DFT results

At the DFT (PBEsol) level, N interstitial in a stack of amorphous Al₂O₃ between two TiN(001) electrodes (d = 1.7 Å from the electrode's outermost plane, interface 1, 8.6×10¹³ cm^-2) (remark: one site in one model) shows a Bader electrons gained by the electrode from the defect of -1.51 and a QTAIM atomic charge of N of -1.78 e.
At the LAK level, Mo on Hf's site in a stack of monoclinic HfO2(010) between Mo(110) electrodes (site coordinated to 1 Mo and 5 O, 2.2 Å from the electrode's surface plane at interface 1, 9.4×10¹³ cm⁻²) (remark: one site in one model) shows a Bader electrons gained by the electrode from the defect of -1.09 and a QTAIM atomic charge of Mo of 0.80 e.
According to HSE06 hybrid DFT, V_O in an Ru(0001)/a-SiO₂/Ru(0001) stack with 1.1 extra O atoms per nm² (site coordinated to 1 Ru and 1 Si, 2.0 Å from the electrode's surface plane at interface 1, 10.5×10¹³ cm⁻²) (remark: one site in one model; run without spin) has a Bader electrons gained by the electrode from the defect of 0.56.
At the r2SCAN meta-GGA level, chlorine on oxygen's site in a stack of monoclinic HfO₂(010) sandwiched between W(110) electrodes (site coordinated to 1 Hf and 2 W, 1.9 Å from the electrode's surface plane at interface 1, 9.4×10¹³ cm⁻²) (remark: one site in one model; includes another atom's leaving its site) shows a Bader electrons gained by the electrode from the defect of 0.28, a shortest bond distance from the Cl atom, to a neighboring W of 2.49 angstrom and a QTAIM atomic charge of Cl of -0.79 e.